First-principles data

Formula & Space group & Theory & Result \\
\hline
orthorhombic ordered BiSI0.5Cl0.5 & Pmm2 & a calculation of effective masses (r2SCAN on HSE06+D3's structure, without spin-orbit coupling) & avg. mh* 0.69 m₀; DOS effective mass of electrons mde 0.79 m₀; minimum directional electron effective mass 0.10 m₀; heaviest principal electron mass 1.51 m₀; CB to CB+1 separation ΔE at the CBM k-point 0.04 eV; hole DOS mass 1.27 m₀ \\
cubic K3OBr & Pm-3m & r2SCAN+rVV10, averaged at 300 K & avg. mh* 1.83 m₀ \\
tetragonal MnSrAsF & P4/nmm & r2SCAN, averaged at 300 K & avg. mh* 0.66 m₀ \\
cubic HfTl2Cl6 & Fm-3m & r2SCAN, averaged at 300 K & avg. mh* 1.906 m₀ \\